DFT results

When the recoil ejection of Cl from the surface of bare amorphous InGaZnO4 plus 3.4 HCl/nm² (Cl knocked outward at 0° to the surface normal, starting 0.01 Å below the highest atom, 1 Cl-In bond to the substrate, 1.16 nm² supercell at 0 K) is calculated with r2SCAN molecular dynamics (remark: not checked against measurements; the fragment may still share charge with the slab where its flight was stopped; a learned potential made the glass; from the kinematics of one elastic head-on hit from behind, so not a sputtering threshold), the minimum He ion energy to give the threshold recoil is 12.9 eV, the minimum Ne ion energy to give the threshold recoil is 5.09 eV, the minimum Ar ion energy to give the threshold recoil is 4.72 eV, the minimum Kr ion energy to give the threshold recoil is 5.63 eV, the minimum Xe ion energy to give the threshold recoil is 7.03 eV and the minimum electron energy to give the threshold recoil is 71.1 keV.
When the Ca-Zr pair (Ca_Al–Zr_Al) in α-aluminum oxide (charge +1, spin 1/2, about C1 symmetry, nucleus: O with 4 Al at 1.87 to 2.19 Å and 1 O at 2.12 Å, with the most spin) is calculated with r2SCAN on HSE06 geometries, the quadrupole coupling eQVzz/h of ¹⁷O is -7.25 MHz and the net spin on the atom (in its Voronoi cell) is 0.446 electrons.
We ran r2SCAN+rVV10 on one N2 molecule in amorphous Hf2Si2O5N2 (at one cell's lowest site, centred 2.42 Å from the nearest atom of the undisturbed glass, closest contact N to O 2.57 Å, at rest) (remark: a learned potential made the glass) and found that its harmonic wavenumber of the guest with the glass held still (highest mode) is 2480 cm-1, its harmonic wavenumber of the guest with the glass held still (2nd highest mode) is 270 cm-1, its harmonic wavenumber of the guest with the glass held still (3rd highest mode) is 230 cm-1, its harmonic wavenumber of the guest with the glass held still (4th highest mode) is 140 cm-1, its harmonic wavenumber of the guest with the glass held still (5th highest mode) is 100 cm-1 and its harmonic wavenumber of the guest with the glass held still (6th highest mode) is 90 cm-1.
When strontium and germanium co-doped AlN, hexagonal BN-like polymorph with planarity enforced, 4.17% and 4.17% of cation sites respectively (fully relaxed, single Al44Sr2Ge2N48 SQS) is calculated with r2SCAN+rVV10 (remark: not checked against measurements), the lattice constant a is 3.327 Å and the lattice constant c is 4.224 Å.
When the reaction B-O-H* + GaMe3 → B-O-GaMe2* + CH4 (next cycle's ligand exchange; following O-H* + BCl3 → O-BCl2* + HCl and then O-BCl2* + H2O → O-BCl(OH)* + HCl and then O-BCl(OH)* + H2O → O-B(OH)2* + HCl; the grafted B is bonded to one O of the surface) on α-cristobalite SiO2(101) with 4.9 single silanols per nm² (1.63 nm² cell) is calculated with r2SCAN+rVV10, the highest occupied level of the slab (before the step, relative to vacuum) is -8.05 eV, the lowest unoccupied level of the slab (before the step, relative to vacuum) is -1.42 eV and the change in the cell's outward dipole (at the transition state, from the surface before the step) is 0.25 e Å.
When an O atom (bonded to 3 Ga; 2.71 Å from the defect) at an O vacancy with one H 2.3 Å away (charge -1; as H on metal; the missing O was bonded to 2 Ga and 1 Zn; the metals nearest to the vacant site are Zn at 1.2 Å, Ga at 1.7 Å, Ga at 2.5 Å, Ga at 3.0 Å and Ga at 3.1 Å) in Ga-Zn-O in the amorphous phase (Ga:Zn at. ratio 2:1) is calculated with HSE06 on r2SCAN geometries (remark: such values missed their lab check; a learned potential made the glass; metals trap two of the electrons), the quadrupole coupling C_Q of ¹⁷O is 6.26 MHz.
We ran r2SCAN ΔSCF on r2SCAN+rVV10 geometries on a surface Rh atom (bonded to H and 9 Rh, and to C and Pt of the adsorbate; 0.1 Å above the adsorbate-free surface's top heavy atom) beside intact adsorbed Pt(MeCp)Me3 on uncovered (111) face of rhodium (coverage 1.01 × 10¹⁴ cm⁻²) (remark: its lab check passed, but had no case like this; partly dissociated, with a bond stretched by over 18%) and found that its core-level Rh 3d5/2 binding energy (from the Fermi level, calibrated to one measured line) is 307.13 eV, its core-level Rh 3d5/2 binding-energy shift (relative to the substrate's own line) is -0.09 eV, its initial-state part of the Rh 3d5/2 shift (relative to the substrate's own line) is -0.17 eV and its final-state (screening) part of the Rh 3d5/2 shift (relative to the substrate's own line) is 0.08 eV.
We ran LAK ΔSCF on r2SCAN geometries on an In atom (with a share of the trapped electrons; neighbours O at 2.08, 2.18 and 2.22 Å; nearest metal Zn at 2.97 Å; 5.04 Å from the defect) at an O vacancy holding one H (charge -1; as H on metal; the missing O was bonded to 1 In and 2 Zn; nearest metals Zn at 1.7 Å, Zn at 1.9 Å, In at 2.1 Å, Zn at 3.3 Å and Zn at 3.5 Å) in In-Zn-O in the amorphous phase (In:Zn at. ratio 1:1) (remark: not checked against measurements; a learned potential made the glass; it may ionize in a larger cell; metals trap two of the electrons, and in HSE06 such forms are almost never as stable as charge +1; without the cell's charged background, about 0.2 eV higher per unit of positive charge) and found that its core-level In 3d binding-energy shift (relative to its element's mean in the defect-free film) is -0.90 eV.
We ran HSE06-D3(BJ)//r2SCAN+rVV10 on the etch step (*C)2(*CH)CH + Br(g) → (*C)2(*CH)C• + HBr(g) (Br• taking H) on diamond(100)-(2×1):H, one H on each dimer atom (simulation cell with a 1.01 nm² cross-section parallel to the surface) (remark: not checked against measurements; without the halogen atom's spin-orbit coupling) and found that its reaction energy (from the separated reactants to the separated products) is 0.69 eV.
We ran PBEsol on cluster of 5 Re atoms on Ti(0001) (energetically preferred flat adsorption geometry) (remark: the program warned about an electronic state; the slab's magnetism may be an artefact) and found that its shortest Re-Re distance within the cluster is 2.48 Å, its shortest distance to a surface Ti atom is 2.38 Å, its net Hirshfeld spin moment on the cluster is 0.0 μB and its adhesion energy against the free cluster frozen in this shape (positive if bound) is 23.15 eV.
We ran r2SCAN with a full core hole on the O atom (of those within 4 Å) whose 1s level changes most at an O vacancy (charge 0) in amorphous In-Ga oxide (In:Ga = 1:2) (remark: such values missed their lab check; a learned potential made the glass; some sites may ionize in a larger cell; some sites include a lasting rearrangement of the glass) and found that its centroid of the O K-edge absorption (over 528 to 548 eV, with 1 eV broadening, calibrated to ZnO's measured peak, mean over the 4 sites where it's bonded to 3 Ga) is 538.88 eV, its centroid of the O K-edge absorption (over 528 to 548 eV, with 1 eV broadening, calibrated to ZnO's measured peak, mean over the 9 sites where it's bonded to 2 In and 1 Ga) is 538.49 eV, its centroid of the O K-edge absorption (over 528 to 548 eV, with 1 eV broadening, calibrated to ZnO's measured peak, mean over the 3 sites where it's bonded to 2 In and 2 Ga) is 538.55 eV, its centroid of the O K-edge absorption (over 528 to 548 eV, with 1 eV broadening, calibrated to ZnO's measured peak, mean over the 14 sites where it's bonded to 1 In and 2 Ga) is 538.77 eV, its shift of the onset of the O K-edge absorption (relative to the same atom without the defect, mean over 33 sites) is -0.26 eV and its shift of the onset of the O K-edge absorption (relative to the same atom without the defect, lowest of 33 sites) is -0.85 eV.
When the Ti-vacancy pair (Ti_Zr–V_O) in monoclinic zirconium dioxide (charge 0, spin 1, on the O site with 3 Zr at a mean 2.09 Å, about C1 symmetry, nucleus: Zr with 6 O at 2.04 to 2.16 Å, 4.14 Å from the atom with the most spin) is calculated with PBEsol on HSE06 geometries (remark: not checked against measurements), the quadrupole coupling eQVzz/h of ⁹¹Zr is -65.5 MHz.
We ran r2SCAN+rVV10 on the reaction HBr(g) → Br(surface) + 1/2 H2(g) on iridium (100) surface, bare before adsorption, with 0.9 × 10¹⁴ Br atoms/cm² adsorbed (simulation cell with a 1.18 nm² cross-section parallel to the surface) (remark: this method missed its lab check) and found that its mean reaction energy (from zero up to this coverage) is -1.83 eV.
We ran all-electron r2SCAN ΔSCF on r2SCAN+rVV10 geometries on a Br atom (bonded to B; one of 3 alike) of gaseous boron tribromide (BBr3) (free molecule) and found that its core-level Br 3d5/2 binding-energy shift (relative to Br bonded to H in gaseous HBr) is -0.60 eV.
When Ca and Ge co-doped wurtzite AlN (25% and 25% of cation sites, respectively) (stress-free, single Al24Ca12Ge12N48 special quasirandom structure, collective polarization reversal through the hexagonal-BN-like intermediate) is calculated with r2SCAN (remark: not checked against measurements), the switching barrier is 307.1 meV per formula unit, the energy of the reversed state relative to the start, with the dopants left in place is 9.4 meV per formula unit and the spontaneous polarization (half the charge switched along c) is 118.6 μC/cm².
When the reaction Mo((CH3)3CN)2Cl2* → Mo(CH3C(CH2)(CH3)N)((CH3)3CN)Cl2* + H* on Mo(110) precovered with 9.1 CO per nm² (1.75 nm² of surface per periodic cell) is calculated with r2SCAN+rVV10//rev-vdW-DF2 (remark: the same calculation in rev-vdW-DF2 missed its lab check on clean surfaces' barriers; the surface itself rearranges; the layer rearranges into a higher form than its reference, and a lower one may exist), the energy of the transition state less that on the clean surface, both relative to the gas is 3.20 eV.
We ran r2SCAN on a freestanding 2.03-nm-diameter nanowire oriented along the [110] direction of scandium trialuminide (space group Pm-3m, cubic) (periodic Al82Sc28 cell of 110 atoms, current parallel to the wire, at 300 K) (remark: not checked against measurements; a slightly lower magnetic state may exist) and found that its ballistic conductance (Fermi level shifted by -0.2 eV) is 15.4 G₀, its ballistic conductance (Fermi level shifted by -0.1 eV) is 15.0 G₀, its ballistic conductance (Fermi level shifted by +0.1 eV) is 12.5 G₀ and its ballistic conductance (Fermi level shifted by +0.2 eV) is 11.2 G₀.
We ran rev-vdW-DF2 on CHOH adsorbed on Ru(0001) already carrying 2.9 CH2CHCH2 adsorbates per square nanometre (1.02 nm² of surface per periodic cell) (remark: an adsorbed state may be short-lived) and found that its net Bader charge on the adsorbate is -0.49 e, its work function change on adsorption is -0.09 eV and its highest harmonic wavenumber of the adsorbate is 3495 cm-1.
When a hydroxyl's O at interstitial H (charge +1) in amorphous In-Zn oxide (In:Zn = 2:1) is calculated with HSE06 ΔSCF on r2SCAN geometries (remark: a learned potential made the glass; without the cell's charged background, about 0.2 eV higher per unit of positive charge; some sites aren't minima in HSE06; some sites include a lasting rearrangement of the glass), the core-level O 1s binding-energy shift (relative to its element's mean in the defect-free film, mean over 32 sites) is 1.53 eV, the core-level O 1s binding-energy shift (relative to its element's mean in the defect-free film, lowest of 32 sites) is 0.89 eV, the core-level O 1s binding-energy shift (relative to its element's mean in the defect-free film, highest of 32 sites) is 2.30 eV, the core-level O 1s binding-energy shift (relative to its element's mean in the defect-free film, mean over the 5 sites where it's bonded to 2 In) is 1.08 eV, the core-level O 1s binding-energy shift (relative to its element's mean in the defect-free film, mean over the 10 sites where it's bonded to 2 In and 1 Zn) is 1.67 eV and the core-level O 1s binding-energy shift (relative to its element's mean in the defect-free film, mean over the 10 sites where it's bonded to 3 In) is 1.60 eV.
We ran HSE06 on r2SCAN geometries on an In atom (neighbours O at 2.10, 2.14, 2.17, 2.25 and 2.33 Å; H at 1.90 Å; nearest metal In at 3.05 Å; 1.9 Å from the defect) at interstitial H (charge -1; as H on metal; nearest metals In at 1.9 Å, In at 2.0 Å, Zn at 2.3 Å, Zn at 2.8 Å and In at 3.2 Å) in a-In–Ga–Zn–O with cation ratio In:Ga:Zn = 3:1:2 (remark: such values missed their lab check, which had only other elements; a learned potential made the glass; usually not the lowest form at this charge) and found that its quadrupole coupling C_Q of ¹¹⁵In is -185 MHz and its field-gradient asymmetry η is 0.86.
When the B-O pair (B_Si–O_N) in disilicon dinitride oxide (space group Cmc2_1, orthorhombic) (charge +1, spin 1/2, about C1 symmetry, nucleus: O with 2 Si at 1.61 to 1.66 Å, 2.73 Å from the atom with the most spin) is calculated with r2SCAN on HSE06 geometries, the quadrupole coupling eQVzz/h of ¹⁷O is -5.13 MHz and the net spin on the atom (in its Voronoi cell) is 0.025 electrons.
We ran RPBE//rev-vdW-DF2 on the reaction SiHOC(CH3)(CHC(CH3)(O))* → SiOC(CH3)(CHC(CH3)(O))* + H* on Pt(111) and found that its activation barrier from the adsorbed reactant is 0.46 eV.
We ran r2SCAN on an O atom (bonded to 2 Ga and 1 Zn; 3.04 Å from the defect) at an O vacancy (charge +2; the missing O was bonded to 2 Ga and 1 Zn; nearest metals Ga at 2.0 Å, Ga at 2.4 Å, Zn at 2.7 Å, Ga at 3.5 Å and Ga at 3.7 Å) in Ga-Zn-O in the amorphous phase (Ga:Zn at. ratio 1:1) (remark: such values missed their lab check; a learned potential made the glass; the sign means little, as η is near 1) and found that its quadrupole coupling C_Q of ¹⁷O is 5.08 MHz and its field-gradient asymmetry η is 0.95.
When Ru(CO)5* on Al-terminated RuAl(100) precovered by CO* at 6.2 nm⁻² (1.61 nm² of surface per periodic cell) is calculated with rev-vdW-DF2, the net Bader charge on the adsorbate is -3.93 e, the work function change on adsorption is 0.37 eV and the highest harmonic wavenumber of the adsorbate is 2036 cm-1.